We ran DFT-PBE on ZrPbO2Se (space group No. 123) (at 10 GPa) and found that its volume is 17.9 Å³/atom.
When Al2GaSb3 (space group No. 44) (+1.5% uniaxial strain along [010]) is calculated with DFT-PBEsol, the volume is 29.3 Å³/atom.
When Al8P3As5 (space group No. 160) is calculated with PET-MAD-S 1.6+D3(BJ) (machine-learned potential), the elastic constant C44 is 37.64 GPa.
When Cd2SSe (space group P-4m2) (on the lattice of Hg2SSe) is calculated with revPBE, the theoretical smallest direct gap is 0.720 eV.
We ran AM05 on NiAs-type scandium monotelluride (space group No. 194) and found that its density of states within about 0.2 eV of the Fermi level is 0.767 states/eV per atom and its mean Fermi velocity is 3.450 10⁵ m/s.
When a sheet of SnSSe (-1.2% biaxial strain in its plane) is calculated with PBE+D3(BJ) (remark: doubtful), the ionization energy is 5.81 eV.
We ran DFT (r2SCAN) on ZrGeSiO6 (space group No. 3) (on the lattice of TiGeSiO6) and found that its mean electron effective mass is 0.60 m_e.
We ran PET-MAD-S 1.6+D3(BJ) (machine-learned potential) on a two-dimensional crystal of gallium(II) telluride (GaTe) (+2% uniaxial strain in its plane, at right angles to a shortest lattice vector) (remark: without LO-TO splitting) and found that its highest zone-center phonon frequency is 290 cm-1.
When LiCaInF6 (space group P-31c) (on the lattice of LiCaGaF6) is calculated with PBE0@PBE, the theoretical band gap is 8.73 eV.
We ran DFT-PBEsol on IrCo2Ga3 (space group P4/mmm) (at 9 GPa) and found that its density of states within about 0.2 eV of the Fermi level is 0.421 states/eV per atom, its spin polarisation near the Fermi level is 19.13 % and its largest spin moment on one atom is 0.277 μB.
When a two-dimensional crystal of SnZrSe4 (on the lattice of TiSnSe4) is calculated with DFT-PBEsol, the mean distance to the nearest neighbour is 2.663 Å, the height between the outermost atoms is 3.297 Å and the mean distance from the Zr site to its 6 nearest neighbours is 2.663 Å.
When VSiO4 (space group No. 109) is calculated with DFT-PBEsol, the mean electron effective mass is 1.74 m_e.
We ran GFN1-xTB (tight binding) on zinc blende SiGe and found that its hole mass (harmonic mean over directions) is 0.209 m_e.
We ran PBE+U on CrCaBO4 (space group No. 37) and found that its formation energy is -2.73 eV/atom.
When BiBaO2Cl (space group No. 63) (-2% biaxial strain in the (001) plane) is calculated with PET-OMat-S (machine-learned potential), the volume is 22.4 Å³/atom.
When Rh2NdAs2 (space group No. 129) is calculated with DFT-PBE, the volume is 18.5 Å³/atom.